Simulation summary

We ran rVV10 on Hf₂PtS₄Te₂ (space group Cm, No. 8) and found that its near-Fermi-level density of states (DOS, window half-width ≈ 0.4 eV) is 0.341 states/eV per atom.

We ran DFT (LDA) on Sn₂S₃Te (space group Pmn2₁, No. 31) and found that its near-Fermi-level density of states (DOS, window half-width ≈ 0.4 eV) is 0.228 states/eV per atom.

When Ba₃CaAg₄Sn₄ (space group C2, No. 5) is calculated with DFT-r2SCAN, the near-Fermi-level density of states (DOS, window half-width ≈ 0.4 eV) is 0.305 states/eV per atom, the highest Γ-point phonon frequency of the simulation cell is 154.4 1/cm and the mixing energy relative to BaAgSn and CaAgSn in the Imm2 structure is 12.05 meV/atom.

When Ni₃Pd₃In₂Sn₄ (space group Imm2, No. 44) is calculated with DFT-HSE06, the near-Fermi-level density of states (DOS, window half-width ≈ 0.4 eV) is 0.252 states/eV per atom and the mixing energy relative to Ni₃InSn₂ and Pd₃InSn₂ in the P6/mmm structure is 25.78 meV/atom.